Crystal	Symmetry	Functional	Formation energy referenced to the R3 phases of Ga4Al2PAs5 and Ga4Al2PSb5 [meV atom⁻¹]
Ga4Al2PSb3As2	P1, No. 1	DFT-PBEsol	16.94